{"compound": "wurtzite AlN", "space_group": "P63mc", "system": "W on Al's site, charge +2, spin 1/2, about Cs symmetry, nucleus: Al with 4 N at 1.85 to 1.94 Å, 3.21 Å from the atom with the most spin, mean of 2 alike", "method": "DD-PBE0 on HSE06 geometries", "²⁷Al nuclear quadrupole coupling constant (NQCC) [MHz]": 7.59, "net spin within the atom's Voronoi cell [electrons]": 0.009}